First-principles data

We ran r2SCAN+rVV10//rev-vdW-DF2 on the reaction Si3H8* → SiH3SiHSiH3* + H* on Si-terminated NbSi2(10-12) precovered with 7.8 CH3O per nm² (cell cross-section 1.53 nm^2) (remark: not checked against measurements; the surface itself rearranges; an adsorbed state may be short-lived; it may split as it lands; the layer rearranges into a higher form than its reference, and a lower one may exist) and found that its reaction energy with each species adsorbed separately is 0.67 eV.

We ran rev-vdW-DF2 on SiBr3I(a) → SiBr3(a) + I(a) on the Si-terminated (110) face of Mo5Si3 (remark: not checked against measurements) and found that its reaction energy with each species adsorbed separately is -1.96 eV.

When the etch step (*O)SiF3 + HF(g) + NH3(g) → *OH + NH3(g) + SiF4(g) (HF breaking the last Si-O back bond, with NH3 as the proton's relay; once the site has reacted with 1 HF) on OH-terminated α-quartz SiO2(0001) (9.7 geminal silanols/nm²) (1.44 nm^2 surface supercell) is calculated with RPBE//r2SCAN+rVV10 (remark: not checked against measurements), the reaction energy from the separated reactants to the separated products is -1.08 eV, the ΔE from separated reactants to adsorbed products, prior to desorption is -0.98 eV and the ΔE_des for both gaseous products is -0.10 eV.

We ran r2SCAN+rVV10 on the etch step (*Ge)2GeI2 → the surface without it + GeI2(g) (GeI2 leaving; once the site has reacted with 1 HI) on H/Ge(100)-(2×1) with H-Ge-Ge-H dimers (supercell cross-section 1.28 nm²) (remark: this method missed its lab check on desorption) and found that its reaction energy E_rxn with the separated products as the final state is 2.38 eV and its E_des of the gaseous product is 0.78 eV.